First-principles data

According to r2SCAN, CoPd5Si2 (P-4) has a largest atomic moment of 1.97 μB, a magnetisation of 0.00 T, a size of the spin polarisation at Fermi level of 0.00 % and a lead of parallel spins over the best other order of -7 meV per magnetic atom.
According to r2SCAN, VFe2B4 (Immm) has a formation energy of -0.49 eV/atom.